clean CoSi2(111) with the surface stacking sequence Si/Co/Si, C atom (bonded to H and 2 C; one of 4 alike) of intact adsorbed ZrCp(NMe2)3, coverage 0.91 per nm²; r²SCAN on r²SCAN+rVV10 geometries (remark: partly dissociated, with a bond stretched by over 18%); Bader charge of C (ground state) -0.13 e; range of the initial-state C 1s shifts over the like atoms (highest less lowest) 0.18 eV
monolayer TaOCl2 (NbOI2 type), relaxed from a polar start; HSE06 on r²SCAN+rVV10 geometries (remark: not checked against measurements; it has no polar well); computed band gap 1.9 eV